Calculated properties

compound & symmetry & method & result \\
\hline
In$_3$B$_2$F$_8$ & R-3m, no. 166 & r2SCAN & In 5s PDOS at E$_F$ (states/eV/In atom) 0.018; In 5p PDOS at E$_F$ (states/eV/In atom) 0.60; B 2p PDOS at E$_F$ (states/eV/B atom) 0.001; F 2p PDOS at E$_F$ (states/eV/F atom) 0.009 \\
intermetallic V$_4$CoPt$_5$ & Pmmm, no. 47 & r2SCAN & resistivity–mean free path product along the worst axis 27.9 ×10⁻¹⁶ Ω m² \\